Task: estimate the r2SCAN+U+rVV10 result for Mn2PtBr8 [C2/m].
Answer: max. atomic-sphere spin moment ms 4.38 Bohr magnetons

Q: What does DFT-r2SCAN give for YPd4Ga8 [I4/mmm]?
A: The Pd–Ga nearest-neighbor distance is 2.60 Å, the closest Ga–Ga contact distance is 2.63 Å and the Y–Ga nearest-neighbor distance is 3.05 Å.

Task: estimate the DFT-r2SCAN result for ScMo [P4/nmm].
Answer: formation energy per atom 0.02 eV/atom

Task: estimate the DFT-r2SCAN result for CuAg3Au4 [I4/mmm].
Answer: volume per atom 16.7 Å3/atom

Task: estimate the DFT-r2SCAN result for Pb4MgTi2WO12 [I4/mmm].
Answer: Vzz(Pb) 1.73 ×10²¹ V/m², quadrupole asymmetry parameter for lead 0.79, Vzz(Mg) 0.066 ×10²¹ V/m², quadrupole asymmetry parameter for magnesium 0.00, modulus of the magnesium nuclear quadrupole coupling e²Qq/h 0.315 MHz and highest-frequency Mg NQR line 0.095 MHz

Q: What does DFT-r2SCAN give for ScRhP [P21/m]?
A: The volume-normalised absorption cross-section of a small spherical particle in water over 400–700 nm is 11 μm²/μm³ and the volume-normalised absorption cross-section of a small spherical particle in water over 700–1350 nm is 5.7 μm²/μm³.

Q: What does DFT-r2SCAN give for Ag2PbP2O7 [P-1]?
A: The mean Ag Bader volume is 18.7 Å³, the mean Pb Bader volume is 22.4 Å³, the mean P Bader volume is 2.9 Å³ and the mean O Bader volume is 14.5 Å³.

Q: What does DFT-r2SCAN give for Sc2Ni15Ir2 [R-3m]?
A: The average Sc Bader charge is 1.70 e, the average Ni Bader charge is -0.15 e and the average Ir Bader charge is -0.60 e.

Task: estimate the r2SCAN+U result for CaMn2Si4O12 [P1].
Answer: second-order elastic constant C44 66.6 GPa, second-order elastic constant C55 44.5 GPa, second-order elastic constant C66 57.7 GPa, second-order elastic constant C14 -21.2 GPa, second-order elastic constant C15 0.0 GPa and second-order elastic constant C16 10.5 GPa

Q: What does DFT-r2SCAN give for CuAu14Sb [Amm2]?
A: The mean Cu Bader volume is 12.2 Å³, the mean Au Bader volume is 18.0 Å³ and the mean Sb Bader volume is 18.3 Å³.

Task: estimate the DFT-r2SCAN result for Ta2V2C3 [C2/m].
Answer: real relative permittivity (n² − k²) at 633 nm 3.7 and imaginary relative permittivity (2nk) at 633 nm 21

Task: estimate the DFT-r2SCAN result for CaMoB4 [P6/mmm].
Answer: closest B–B contact distance 1.77 Å, Mo–B nearest-neighbor distance 2.41 Å and Ca–B nearest-neighbor distance 2.71 Å